Computed values

RbAlW2O8 in #164 by DD-r2SCANH with spin-orbit coupling => calculated electronic band gap 8.38 eV
KPt2(111) slab in #227 by DFT-PBE => surface energy γ 0.73 J/m²
Sm3Y2Pd2Sb in Pna21 by DFT (r2SCAN) => average volume per atom 27.2 Å3/atom
Er4Pt3 in #166 by DFT (r2SCAN) => average volume per atom 22.7 Å3/atom